orthorhombic In14SnSb in Amm2 was studied in DFT-r2SCAN, where its average QTAIM atomic volume of In equals 26.5 Å3, its average QTAIM atomic volume of Sn equals 28.8 Å3 and its average QTAIM atomic volume of Sb equals 32.3 Å3. trigonal Rb3AcBi2O6 in P-3m1 was studied in DFT-r2SCAN, where its average QTAIM atomic volume of Rb equals 26.8 Å3, its average QTAIM atomic volume of Bi equals 31.0 Å3, its average QTAIM atomic volume of Ac equals 21.6 Å3 and its average QTAIM atomic volume of O equals 18.4 Å3. rhombohedral Tb7IrBr12 in R-3 was studied in r2SCAN+rVV10, where its average QTAIM atomic volume of Tb equals 17.9 Å3, its average QTAIM atomic volume of Ir equals 36.7 Å3 and its average QTAIM atomic volume of Br equals 38.1 Å3. La2Pt9Al16 in Immm was studied in DFT-r2SCAN, where its average QTAIM atomic volume of La equals 21.4 Å3, its average QTAIM atomic volume of Pt equals 33.7 Å3 and its average QTAIM atomic volume of Al equals 7.0 Å3. tetragonal Ba2Zn4In3Sn in P-4m2 was studied in DFT-r2SCAN, where its average QTAIM atomic volume of Ba equals 27.9 Å3, its average QTAIM atomic volume of Zn equals 21.3 Å3, its average QTAIM atomic volume of In equals 28.0 Å3 and its average QTAIM atomic volume of Sn equals 30.4 Å3. Fe2Co3 in I4/mmm was studied in DFT-r2SCAN, where its average QTAIM atomic volume of Fe equals 10.8 Å3 and its average QTAIM atomic volume of Co equals 11.6 Å3. orthorhombic La2Pd5Al3 in Ibam was studied in DFT-r2SCAN, where its average QTAIM atomic volume of La equals 21.5 Å3, its average QTAIM atomic volume of Pd equals 24.7 Å3 and its average QTAIM atomic volume of Al equals 9.4 Å3. Within r2SCAN+U, monoclinic Ca2TiVO6 in P2_1/m is found to have an average QTAIM atomic volume of Ca of 11.2 Å3, an average QTAIM atomic volume of Ti of 6.7 Å3, an average QTAIM atomic volume of V of 6.7 Å3 and an average QTAIM atomic volume of O of 12.3 Å3. Within DFT-r2SCAN, orthorhombic NbRuSi in Ima2 is found to have an average QTAIM atomic volume of Nb of 13.3 Å3, an average QTAIM atomic volume of Ru of 16.8 Å3 and an average QTAIM atomic volume of Si of 13.7 Å3. Within DFT-r2SCAN, tetragonal Sc2Pd9Bi in P4/mmm is found to have an average QTAIM atomic volume of Sc of 9.9 Å3, an average QTAIM atomic volume of Pd of 17.3 Å3 and an average QTAIM atomic volume of Bi of 18.3 Å3. Within DFT-r2SCAN, tetragonal CaRuGe in P4/nmm is found to have an average QTAIM atomic volume of Ca of 15.1 Å3, an average QTAIM atomic volume of Ru of 19.9 Å3 and an average QTAIM atomic volume of Ge of 26.8 Å3. AgGaTeSe in Cc was studied in r2SCAN+rVV10, where its average QTAIM atomic volume of Ag equals 24.1 Å3, its average QTAIM atomic volume of Ga equals 16.3 Å3, its average QTAIM atomic volume of Te equals 37.8 Å3 and its average QTAIM atomic volume of Se equals 30.7 Å3. orthorhombic Cr3Ni2Rh3 in Immm was studied in DFT-r2SCAN, where its average QTAIM atomic volume of Cr equals 10.1 Å3, its average QTAIM atomic volume of Ni equals 11.8 Å3 and its average QTAIM atomic volume of Rh equals 16.1 Å3. Within r2SCAN+rVV10, triclinic Ag2Te2Se in P-1 is found to have an average QTAIM atomic volume of Ag of 20.8 Å3, an average QTAIM atomic volume of Te of 31.2 Å3 and an average QTAIM atomic volume of Se of 25.5 Å3. monoclinic Eu2(CN2)Br2 in C2/m was studied in DFT-r2SCAN, where its average QTAIM atomic volume of Eu equals 20.5 Å3, its average QTAIM atomic volume of C equals 6.5 Å3, its average QTAIM atomic volume of N equals 17.6 Å3 and its average QTAIM atomic volume of Br equals 36.6 Å3. monoclinic K2SiS4 in C2/m was studied in r2SCAN+rVV10, where its average QTAIM atomic volume of K equals 21.5 Å3, its average QTAIM atomic volume of Si equals 5.8 Å3 and its average QTAIM atomic volume of S equals 33.1 Å3.